| Crystal | Space group | Case | Functional | Remark | Average electron effective mass [m_0] |
|---|---|---|---|---|---|
| TlHClBr | Cm | - | HSE06 | - | 0.61 |
| ReAgKBrCl₅ | P1 | - | PBEsol | - | 1.46 |
| Ti₂CaBaO₆ | Pmm2 | - | HISS | - | 0.71 |
| GaAl₃TeSeS₂ | Pm | - | LDA | doubtful | 0.58 |
| CdHgZn3Te5 | Cm | - | PBEsol | - | 0.05 |
| Ba2S5O | C2 | - | r2SCAN | doubtful: two programs disagree under PBEsol | 0.97 |
| GaAlSe3 | Cc | - | HSE06 | - | 0.21 |
| Ga₂SeS | P2/m | nanosheet, thickness 1 layer | r²SCAN+D4 | - | 0.22 |
| AsP₅ | Cm | - | r²SCAN-L | - | 0.28 |
| InSbO₃ | R3m | - | LDA | - | 0.43 |
| PdRb₂H₄ | I4/mmm | - | SOGGA | - | 0.85 |
| Cs2MnBr6 | Fm-3m | - | EV93 | - | 0.89 |
| GaAl2P2Sb | I-4m2 | - | HSE06 | - | 0.36 |
| NaK₃H₄S₄ | P1 | - | TASK | - | 0.68 |
| Al₂In₂PSb₃ | Cmm2 | - | r2SCAN | - | 0.17 |
| SnCd2HgS4 | I-4 | - | r2SCAN | - | 0.39 |
| SnAu₂BaS₄ | I222 | - | r2SCAN | - | 0.41 |
| SiGe₃C₄ | Amm2 | - | GFN1-xTB (tight binding) | - | 0.33 |
| Al₂Ga₃P₄Sb | R3m | - | HISS | - | 0.35 |
| AlCl₃ | R-3 | - | rVV10 | doubtful | 0.47 |
| Mg2Zn2Se3Te | Cm | - | r²SCAN+D3(BJ) | - | 0.18 |
| RhLiRb₂H₆ | P-3m1 | - | TM | - | 1.03 |
| Cs₆P₂Se₅S | Cm | - | r2SCAN | - | 0.64 |
| B4AlSb2PAs2 | Imm2 | - | r2SCAN | - | 0.29 |
| CuYOS | P4/nmm | - | HSE06 | - | 0.34 |
| Sn2SiGeS4Se4 | P-1 | - | r²SCAN+D3(BJ) | - | 0.50 |
| Mo₄Te₅S₃ | Cm | - | GLLB-SC | doubtful | 0.80 |
| Ba₂PN₃ | P-1 | - | r²SCAN+D3(BJ)-ATM+SOC | - | 0.67 |
| In₅As₂P₂Sb | P1 | - | r2SCAN | - | 0.03 |
| ZnK₂Cs₂Sb₂ | R-3m | - | PBEsol | - | 0.25 |
| SnCuRhTi | F-43m | - | HSE06 | - | 1.16 |
| AcZnAsO | P4/nmm | - | TASK | - | 0.23 |